crystal & space group & functional & result \\
\hline
Mo₆IrSi & #200 & DFT (PBEsol) & theoretical band-gap energy 0.00 eV \\
K2NiF4-type Ba₂RuO₄ & #139 & r2SCAN meta-GGA & density 6.74 g/cm³; energy relative to competing phases -8 meV/atom; electronic DOS g(E_F) 0.30 per eV per atom \\